Simulation summary

KSeO<sub>2</sub>F in P2<sub>1</sub>/m by DFT (r2SCAN) -> mean Bader charge (K) 0.90 e, mean Bader charge (Se) 2.06 e, mean Bader charge (O) -1.13 e, mean Bader charge (F) -0.70 e
Bi<sub>4</sub>Pt<sub>3</sub>RhSr<sub>2</sub> in P-4m2 by r²SCAN+rVV10 -> mean Bader charge (Sr) 1.45 e, mean Bader charge (Rh) -0.64 e, mean Bader charge (Pt) -1.09 e, mean Bader charge (Bi) 0.25 e
Zn2GaPN4 in I-4 by DFT (r2SCAN) -> mean Bader charge (Zn) 1.14 e, mean Bader charge (Ga) 1.69 e, mean Bader charge (P) 3.54 e, mean Bader charge (N) -1.88 e
AuZr<sub>2</sub>Hf in P4mm by DFT (r2SCAN) -> mean Bader charge (Hf) 0.47 e, mean Bader charge (Zr) 0.52 e, mean Bader charge (Au) -1.51 e
C<sub>8</sub>H<sub>7</sub>ClO<sub>3</sub> in P2<sub>1</sub> by r²SCAN+rVV10 -> mean Bader charge (C) 0.28 e, mean Bader charge (H) 0.24 e, mean Bader charge (O) -1.22 e, mean Bader charge (Cl) -0.26 e
CoY<sub>2</sub>Ge<sub>6</sub> in Amm2 by DFT (r2SCAN) -> mean Bader charge (Y) 1.66 e, mean Bader charge (Co) -0.59 e, mean Bader charge (Ge) -0.46 e
NiNbTi in Ima2 by DFT (r2SCAN) -> mean Bader charge (Ti) 1.12 e, mean Bader charge (Nb) 0.18 e, mean Bader charge (Ni) -1.31 e
Fr4MnSb2Cl12 in R-3m by r²SCAN+U+rVV10 -> mean Bader charge (Fr) 0.89 e, mean Bader charge (Mn) 1.46 e, mean Bader charge (Sb) 1.68 e, mean Bader charge (Cl) -0.70 e
TlRb<sub>5</sub>S<sub>4</sub> in Pmmn by r²SCAN+rVV10 -> mean Bader charge (Rb) 0.79 e, mean Bader charge (Tl) 0.88 e, mean Bader charge (S) -1.21 e
C<sub>12</sub>H<sub>2</sub>AgCl<sub>2</sub>N<sub>4</sub> in P2/c by r²SCAN+rVV10 -> mean Bader charge (Ag) 0.80 e, mean Bader charge (C) 0.38 e, mean Bader charge (N) -1.29 e, mean Bader charge (H) 0.10 e, mean Bader charge (Cl) -0.21 e
Mn<sub>4</sub>CaS<sub>8</sub> in R-3m by DFT (r2SCAN) -> mean Bader charge (Ca) 1.55 e, mean Bader charge (Mn) 1.34 e, mean Bader charge (S) -0.87 e
ZrRb<sub>2</sub>Cl<sub>8</sub> in C2/m by r²SCAN+rVV10 -> mean Bader charge (Rb) 0.89 e, mean Bader charge (Zr) 2.47 e, mean Bader charge (Cl) -0.53 e
FeLa<sub>15</sub>Ge<sub>9</sub> in P6<sub>3</sub>mc by DFT (r2SCAN) -> mean Bader charge (La) 1.21 e, mean Bader charge (Fe) -1.16 e, mean Bader charge (Ge) -1.87 e
NpGa<sub>2</sub>InI<sub>6</sub> in R3 by r²SCAN+U -> mean Bader charge (In) 0.68 e, mean Bader charge (Ga) 0.58 e, mean Bader charge (Np) 1.84 e, mean Bader charge (I) -0.61 e
Ca3Ni2PdPt6 in R-3m by DFT (r2SCAN) -> mean Bader charge (Ca) 1.44 e, mean Bader charge (Ni) 0.21 e, mean Bader charge (Pd) -0.43 e, mean Bader charge (Pt) -0.72 e
Ga<sub>5</sub>IrSc<sub>6</sub> in Cmmm by DFT (r2SCAN) -> mean Bader charge (Sc) 1.45 e, mean Bader charge (Ir) -2.35 e, mean Bader charge (Ga) -1.27 e
Bi<sub>5</sub>InSr<sub>2</sub> in I4/mmm by r²SCAN+rVV10 -> mean Bader charge (Sr) 1.34 e, mean Bader charge (In) -0.09 e, mean Bader charge (Bi) -0.52 e
SnSr<sub>3</sub>Te<sub>4</sub> in P4/mmm by r²SCAN+rVV10 -> mean Bader charge (Sr) 1.47 e, mean Bader charge (Sn) 0.74 e, mean Bader charge (Te) -1.29 e
Al<sub>3</sub>Zn<sub>13</sub> in Amm2 by DFT (r2SCAN) -> mean Bader charge (Zn) -0.13 e, mean Bader charge (Al) 0.55 e
Ag<sub>3</sub>As in I4/mmm by DFT (r2SCAN) -> mean Bader charge (Ag) 0.12 e, mean Bader charge (As) -0.35 e
CoYSrO<sub>4</sub> in C2 by r²SCAN+U -> mean Bader charge (Sr) 1.57 e, mean Bader charge (Y) 2.21 e, mean Bader charge (Co) 1.49 e, mean Bader charge (O) -1.32 e
Sn<sub>2</sub>Pt<sub>2</sub>CaBa in P-3m1 by DFT (r2SCAN) -> mean Bader charge (Ba) 1.34 e, mean Bader charge (Ca) 1.36 e, mean Bader charge (Pt) -1.44 e, mean Bader charge (Sn) 0.09 e
Ca2TaIr4Ge3 in P-4m2 by DFT (r2SCAN) -> mean Bader charge (Ca) 1.43 e, mean Bader charge (Ta) 1.40 e, mean Bader charge (Ir) -1.22 e, mean Bader charge (Ge) 0.21 e
Au<sub>6</sub>ZrY in Pmm2 by DFT (r2SCAN) -> mean Bader charge (Y) 1.86 e, mean Bader charge (Zr) 1.87 e, mean Bader charge (Au) -0.62 e
Hg<sub>3</sub>Te<sub>2</sub>Se in Imm2 by r²SCAN+rVV10 -> mean Bader charge (Hg) 0.25 e, mean Bader charge (Te) -0.16 e, mean Bader charge (Se) -0.44 e
L21 InHfRh<sub>2</sub> by DFT (r2SCAN) -> mean Bader charge (Rh) -1.08 e, mean Bader charge (Hf) 1.73 e, mean Bader charge (In) 0.44 e
Dy<sub>2</sub>Cs<sub>2</sub>Se<sub>3</sub>S in P3m1 by r²SCAN+rVV10 -> mean Bader charge (Cs) 0.77 e, mean Bader charge (Dy) 1.92 e, mean Bader charge (Se) -1.33 e, mean Bader charge (S) -1.39 e
Mo2Ni5Pt2 in C2/m by DFT (r2SCAN) -> mean Bader charge (Mo) 0.93 e, mean Bader charge (Ni) -0.05 e, mean Bader charge (Pt) -0.81 e
SnGa<sub>3</sub>In<sub>4</sub> in Pc by DFT (r2SCAN) -> mean Bader charge (In) 0.15 e, mean Bader charge (Ga) -0.16 e, mean Bader charge (Sn) -0.14 e
Ti3Mn2Pd in P4/mmm by DFT (r2SCAN) -> mean Bader charge (Ti) 1.22 e, mean Bader charge (Mn) -1.20 e, mean Bader charge (Pd) -1.27 e
Ru<sub>2</sub>MgSr<sub>6</sub>O<sub>12</sub> in C2/m by DFT (r2SCAN) -> mean Bader charge (Sr) 1.60 e, mean Bader charge (Mg) 1.75 e, mean Bader charge (Ru) 2.09 e, mean Bader charge (O) -1.29 e
SnRb<sub>2</sub>As<sub>2</sub> in Ibam by r²SCAN+rVV10 -> mean Bader charge (Rb) 0.77 e, mean Bader charge (Sn) 0.70 e, mean Bader charge (As) -1.12 e